DFT results

DFT-r2SCAN run on Ca7AuSn16O32 (Cm) finished: rigidity modulus = 35 GPa, modulus of elasticity = 90 GPa
DFT-r2SCAN run on HgCrO4 (Cmcm) finished: rigidity modulus = 7 GPa, modulus of elasticity = 21 GPa
DFT-r2SCAN run on Ba2 Cu1 Ir1 O6 (I4/m, no. 87) finished: rigidity modulus = 54 GPa, modulus of elasticity = 141 GPa
r²SCAN+rVV10 run on Ag2 Ge1 Te3 (Imm2, no. 44) finished: rigidity modulus = 13 GPa, modulus of elasticity = 35 GPa
r²SCAN+rVV10 run on LiYGa4 (P-6m2) finished: rigidity modulus = 57 GPa, modulus of elasticity = 134 GPa
r²SCAN+rVV10 run on Au1 Sb1 Sr2 (Fm-3m, no. 225) finished: rigidity modulus = 26 GPa, modulus of elasticity = 64 GPa
DFT-r2SCAN run on Rh2 Y2 Zn1 (Immm, no. 71) finished: rigidity modulus = 35 GPa, modulus of elasticity = 96 GPa
DFT-r2SCAN run on Au4 Sn4 Tl3 (Immm, no. 71) finished: rigidity modulus = 12 GPa, modulus of elasticity = 33 GPa
DFT-PBEsol run on B1 Fe2 (I4/mcm, no. 140) finished: rigidity modulus = 161 GPa, modulus of elasticity = 395 GPa [measured: Young's modulus 300 GPa]
r²SCAN+rVV10 run on C7 Y4 (P2_1/c, no. 14) finished: rigidity modulus = 69 GPa, modulus of elasticity = 174 GPa
r²SCAN+rVV10 run on Pa1 Rb3 Se4 (Cmmm, no. 65) finished: rigidity modulus = 15 GPa, modulus of elasticity = 38 GPa
DFT-r2SCAN run on Cu1 Li1 O4 V1 (Imma, no. 74) finished: rigidity modulus = 52 GPa, modulus of elasticity = 134 GPa
DFT-r2SCAN run on Ca7 O32 Ra1 Zr12 (Cm, no. 8) finished: rigidity modulus = 48 GPa, modulus of elasticity = 127 GPa
DFT-r2SCAN run on Hf1 N3 Ti2 (Immm, no. 71) finished: rigidity modulus = 180 GPa, modulus of elasticity = 444 GPa
r²SCAN+U run on Ca8La8Mn7Fe8NbO48 (P1) finished: rigidity modulus = 80 GPa, modulus of elasticity = 210 GPa
DFT-r2SCAN run on Bi4Nb2O11 (P-1) finished: rigidity modulus = 42 GPa, modulus of elasticity = 106 GPa